Simulation summary

At the r2SCAN+rVV10 level, initially clean Pd(111) after adsorption of 7.6 Br atoms per nm² (0.79 nm² cell) (remark: a rebuilt layer, which a real surface needn't reach; its electronic state is in doubt; r2SCAN+rVV10's magnetism here may be an artefact; this method missed its lab check on level shifts) shows an E_vac − E_F of 5.51 eV and a change in work function from the unmodified surface of 0.25 eV.
At the r2SCAN+rVV10 level, initially clean Ag(111) after adsorption of 4.6 H atoms per nm² (0.86 nm² cell) (remark: this method missed its lab check on level shifts) shows an E_vac − E_F of 4.65 eV and a change in work function from the unmodified surface of 0.14 eV.
According to rev-vdW-DF2//r2SCAN+rVV10, initially clean Mo(211) after adsorption of 2.1 Br atoms per nm² (0.97 nm² cell) (remark: its electronic state is in doubt; r2SCAN+rVV10 missed its lab check on level shifts; r2SCAN+rVV10's magnetism here may be an artefact) has an E_vac − E_F of 4.59 eV and a change in work function from the unmodified surface of 0.24 eV.
According to RPBE on rescaled r2SCAN geometries, a free-standing 0.56 nm diameter [110] nanowire of PtAl₂ in Fm-3m (6 atoms per repeat, as Al4Pt2) (remark: this method missed its lab check on elements' work functions; partly reconstructed from the ideal cut) has an electron work function of 4.13 eV.
According to DFT-r2SCAN, a free-standing 1.03 nm diameter [10-10] nanowire of Pd₂Al₃ in P-3m1 (38 atoms per repeat, as Al22Pd16) (remark: this method missed its lab check on elements' work functions) has an electron work function of 4.39 eV.
According to r2SCAN on rescaled PBEsol geometries, a free-standing 0.73 nm diameter [100] nanowire of Ni in Fm-3m (14 atoms per repeat) (remark: this method missed its lab check on elements' work functions) has an electron work function of 4.29 eV.
According to r2SCAN+rVV10, O adsorbed on clean cubic TaN(100), coverage 7.8 nm⁻² (0.77 nm² cell) (remark: a rebuilt layer, which a real surface needn't reach; r2SCAN+rVV10's magnetism here may be an artefact; the starting surface has a lower form) has an E_vac − E_F of 4.26 eV.
At the RPBE on rescaled r2SCAN geometries level, a free-standing 1.69 nm thick (110) film of Al2Sc in Fd-3m (13 atomic layers, both faces Al-terminated) (remark: this method missed its lab check on elements' work functions) shows an electron work function of 4.25 eV.
According to rev-vdW-DF2//r2SCAN+rVV10, initially bare Ru(10-10), after adsorbing 4.4 F per nm² (0.92 nm² cell) (remark: its electronic state is in doubt; r2SCAN+rVV10 missed its lab check on level shifts; r2SCAN+rVV10's magnetism here may be an artefact) has an E_vac − E_F of 6.14 eV and a change in work function from the unmodified surface of 1.13 eV.
At the DFT-r2SCAN level, a free-standing 2.15 nm diameter [110] nanowire of Ir in Fm-3m (69 atoms per repeat) (remark: this method missed its lab check on elements' work functions) shows an electron work function of 5.40 eV.
According to RPBE on rescaled r2SCAN geometries, a free-standing 1.76 nm thick (100) film of Nb₃Al in Pm-3n (13 atomic layers, both faces Al/Nb-terminated) (remark: this method missed its lab check on elements' work functions) has an electron work function of 4.05 eV.
At the r2SCAN+rVV10 level, initially bare CoSi2(111), ending in a Si-Co-Si trilayer, after adsorbing 3.6 S per nm² (1.10 nm² cell) (remark: a rebuilt layer, which a real surface needn't reach) shows an E_vac − E_F of 5.31 eV and a change in work function from the unmodified surface of -0.02 eV.